Calculated properties

With r2SCAN meta-GGA, we obtain for LiPt3Sn2 [P-3m1] an e-ph-limited resistivity at 300 K, minimised over current direction of 9.21 micro-ohm cm.
Calculations on Ga3InBa [I4mm] with r2SCAN meta-GGA yield an e-ph-limited resistivity at 300 K, minimised over current direction of 20.67 micro-ohm cm, a resistivity anisotropy ρ_max/ρ_min of 2.06, an electrical resistivity due to phonon scattering at 77 K, calculated with Ziman's formula and the r2SCAN functional of 5.03 micro-ohm cm, a temperature coefficient of the phonon-limited resistivity at 300 K in r2SCAN of 0.347 % per K, a Drude momentum relaxation time at T = 300 K calculated with r²SCAN of 8.1 fs and a ħω_p (r²SCAN) of 4.92 eV.